When a-SiB0.124 (density 2.244 g/cm³) is calculated with r2SCAN+rVV10 (remark: a learned potential made the glass), the harmonic heat capacity (500 K) is 0.869 J/(g K) and the harmonic heat capacity (600 K) is 0.893 J/(g K).

We ran r2SCAN+rVV10 on amorphous Ta38Al36Ti26 oxide (remark: a learned potential made the glass) and found that its harmonic heat capacity (100 K) is 0.161 J/(g K), its harmonic heat capacity (150 K) is 0.252 J/(g K), its harmonic heat capacity (200 K) is 0.326 J/(g K), its harmonic heat capacity (250 K) is 0.385 J/(g K), its harmonic heat capacity (300 K) is 0.430 J/(g K) and its harmonic heat capacity (400 K) is 0.490 J/(g K).

We ran r2SCAN+rVV10 on a-Ge-S-Si (39 at.% S and 11 at.% Si, balance Ge) (remark: a learned potential made the glass) and found that its harmonic heat capacity (100 K) is 0.256 J/(g K), its harmonic heat capacity (150 K) is 0.334 J/(g K), its harmonic heat capacity (200 K) is 0.381 J/(g K), its harmonic heat capacity (250 K) is 0.410 J/(g K), its harmonic heat capacity (300 K) is 0.428 J/(g K) and its harmonic heat capacity (400 K) is 0.449 J/(g K).

When a-HfYON (28 at.% Hf, 7.4 at.% Y, 59.4 at.% O and 5.2 at.% N) is calculated with r2SCAN+rVV10 (remark: a learned potential made the glass), the harmonic heat capacity (100 K) is 0.124 J/(g K), the harmonic heat capacity (150 K) is 0.183 J/(g K), the harmonic heat capacity (200 K) is 0.229 J/(g K), the harmonic heat capacity (250 K) is 0.262 J/(g K), the harmonic heat capacity (300 K) is 0.287 J/(g K) and the harmonic heat capacity (400 K) is 0.318 J/(g K).

When a-Zr-Mo-N (38 at.% Mo and 12 at.% N, balance Zr) is calculated with r2SCAN (remark: a learned potential made the glass; some cells are partly ordered), the harmonic heat capacity (500 K) is 0.288 J/(g K) and the harmonic heat capacity (600 K) is 0.291 J/(g K).

When amorphous silicon germanium oxide (Si0.56Ge0.44O2) is calculated with r2SCAN+rVV10 (remark: a learned potential made the glass; the cells have voids), the harmonic heat capacity (500 K) is 0.761 J/(g K) and the harmonic heat capacity (600 K) is 0.805 J/(g K).

When amorphous zinc silicon germanium oxide (Si/(Zn+Si+Ge) = 0.3, Ge/(Zn+Si+Ge) = 0.13) is calculated with r2SCAN+rVV10 (remark: a learned potential made the glass), the harmonic heat capacity (500 K) is 0.665 J/(g K) and the harmonic heat capacity (600 K) is 0.694 J/(g K).

When amorphous C62Si38 at 2.324 g/cm³ is calculated with r2SCAN+rVV10 (remark: a learned potential made the glass), the harmonic heat capacity (100 K) is 0.192 J/(g K), the harmonic heat capacity (150 K) is 0.367 J/(g K), the harmonic heat capacity (200 K) is 0.529 J/(g K), the harmonic heat capacity (250 K) is 0.668 J/(g K), the harmonic heat capacity (300 K) is 0.782 J/(g K) and the harmonic heat capacity (400 K) is 0.951 J/(g K).

We ran r2SCAN+rVV10 on amorphous hafnium silicon strontium oxide (Si/(Hf+Si+Sr) = 0.35, Sr/(Hf+Si+Sr) = 0.08) (remark: a learned potential made the glass) and found that its harmonic heat capacity (500 K) is 0.417 J/(g K) and its harmonic heat capacity (600 K) is 0.436 J/(g K).

When amorphous Zr-Fe-Ni alloy (16.6 at.% Fe and 16.6 at.% Ni, balance Zr) is calculated with r2SCAN (remark: a learned potential made the glass), the harmonic heat capacity (100 K) is 0.223 J/(g K), the harmonic heat capacity (150 K) is 0.266 J/(g K), the harmonic heat capacity (200 K) is 0.284 J/(g K), the harmonic heat capacity (250 K) is 0.294 J/(g K), the harmonic heat capacity (300 K) is 0.299 J/(g K) and the harmonic heat capacity (400 K) is 0.305 J/(g K).

When amorphous tantalum zirconium titanium oxide (Zr/(Ta+Zr+Ti) = 0.2, Ti/(Ta+Zr+Ti) = 0.16) is calculated with r2SCAN+rVV10 (remark: a learned potential made the glass), the harmonic heat capacity (500 K) is 0.407 J/(g K) and the harmonic heat capacity (600 K) is 0.422 J/(g K).

When a-B-N (41 at.% N, balance B, density 3.486 g/cm³) is calculated with r2SCAN+rVV10 (remark: a learned potential made the glass; the glass is under strong stress), the harmonic heat capacity (500 K) is 1.28 J/(g K) and the harmonic heat capacity (600 K) is 1.46 J/(g K).

When a-Te-Ga-Se-Ge (27 at.% Ga, 21 at.% Se and 5 at.% Ge, balance Te) is calculated with r2SCAN+rVV10 (remark: a learned potential made the glass), the harmonic heat capacity (100 K) is 0.188 J/(g K), the harmonic heat capacity (150 K) is 0.218 J/(g K), the harmonic heat capacity (200 K) is 0.231 J/(g K), the harmonic heat capacity (250 K) is 0.238 J/(g K), the harmonic heat capacity (300 K) is 0.242 J/(g K) and the harmonic heat capacity (400 K) is 0.246 J/(g K).

When amorphous Sn49Zn26Al18In7 oxide is calculated with r2SCAN+rVV10 (remark: a learned potential made the glass), the harmonic heat capacity (100 K) is 0.176 J/(g K), the harmonic heat capacity (150 K) is 0.264 J/(g K), the harmonic heat capacity (200 K) is 0.335 J/(g K), the harmonic heat capacity (250 K) is 0.388 J/(g K), the harmonic heat capacity (300 K) is 0.428 J/(g K) and the harmonic heat capacity (400 K) is 0.479 J/(g K).

We ran r2SCAN+rVV10 on a-Sb2Se3 (remark: a learned potential made the glass) and found that its harmonic heat capacity (100 K) is 0.200 J/(g K), its harmonic heat capacity (150 K) is 0.229 J/(g K), its harmonic heat capacity (200 K) is 0.241 J/(g K), its harmonic heat capacity (250 K) is 0.247 J/(g K), its harmonic heat capacity (300 K) is 0.251 J/(g K) and its harmonic heat capacity (400 K) is 0.255 J/(g K).

We ran r2SCAN+rVV10 on a-Se-Ge (38 at.% Ge, balance Se) (remark: a learned potential made the glass) and found that its harmonic heat capacity (500 K) is 0.319 J/(g K) and its harmonic heat capacity (600 K) is 0.321 J/(g K).

When amorphous hafnium aluminum lanthanum titanium oxide (Al/(Hf+Al+La+Ti) = 0.21, La/(Hf+Al+La+Ti) = 0.2, Ti/(Hf+Al+La+Ti) = 0.2) is calculated with r2SCAN+rVV10 (remark: a learned potential made the glass), the harmonic heat capacity (100 K) is 0.149 J/(g K), the harmonic heat capacity (150 K) is 0.226 J/(g K), the harmonic heat capacity (200 K) is 0.287 J/(g K), the harmonic heat capacity (250 K) is 0.333 J/(g K), the harmonic heat capacity (300 K) is 0.367 J/(g K) and the harmonic heat capacity (400 K) is 0.412 J/(g K).

When a-S-Ge-Te-Se (28 at.% Ge, 22 at.% Te and 7 at.% Se, balance S) is calculated with r2SCAN+rVV10 (remark: a learned potential made the glass), the harmonic heat capacity (500 K) is 0.356 J/(g K) and the harmonic heat capacity (600 K) is 0.359 J/(g K).

When amorphous tantalum gallium hafnium oxide (Ga/(Ta+Ga+Hf) = 0.31, Hf/(Ta+Ga+Hf) = 0.12) is calculated with r2SCAN+rVV10 (remark: a learned potential made the glass), the harmonic heat capacity (500 K) is 0.381 J/(g K) and the harmonic heat capacity (600 K) is 0.395 J/(g K).

When an amorphous solid of 31.2% In2O3, 31.2% Ga2O3, 37.5% ZnO by moles is calculated with r2SCAN+rVV10 (remark: a learned potential made the glass), the harmonic heat capacity (500 K) is 0.496 J/(g K) and the harmonic heat capacity (600 K) is 0.511 J/(g K).

When a-Se-Ge-Si (37 at.% Ge and 18 at.% Si, balance Se) is calculated with r2SCAN+rVV10 (remark: a learned potential made the glass), the harmonic heat capacity (100 K) is 0.225 J/(g K), the harmonic heat capacity (150 K) is 0.279 J/(g K), the harmonic heat capacity (200 K) is 0.310 J/(g K), the harmonic heat capacity (250 K) is 0.328 J/(g K), the harmonic heat capacity (300 K) is 0.339 J/(g K) and the harmonic heat capacity (400 K) is 0.352 J/(g K).

When amorphous germanium niobium bismuth oxide (Nb/(Ge+Nb+Bi) = 0.18, Bi/(Ge+Nb+Bi) = 0.07) is calculated with r2SCAN+rVV10 (remark: a learned potential made the glass; the cells have voids), the harmonic heat capacity (100 K) is 0.205 J/(g K), the harmonic heat capacity (150 K) is 0.294 J/(g K), the harmonic heat capacity (200 K) is 0.363 J/(g K), the harmonic heat capacity (250 K) is 0.417 J/(g K), the harmonic heat capacity (300 K) is 0.460 J/(g K) and the harmonic heat capacity (400 K) is 0.519 J/(g K).

We ran r2SCAN on amorphous Fe-Co-B alloy (16 at.% Co and 11 at.% B, balance Fe) (remark: a learned potential made the glass) and found that its harmonic heat capacity (100 K) is 0.235 J/(g K), its harmonic heat capacity (150 K) is 0.328 J/(g K), its harmonic heat capacity (200 K) is 0.381 J/(g K), its harmonic heat capacity (250 K) is 0.412 J/(g K), its harmonic heat capacity (300 K) is 0.431 J/(g K) and its harmonic heat capacity (400 K) is 0.454 J/(g K).

When amorphous Al95La5 oxide is calculated with r2SCAN+rVV10 (remark: a learned potential made the glass), the harmonic heat capacity (500 K) is 0.921 J/(g K) and the harmonic heat capacity (600 K) is 0.969 J/(g K).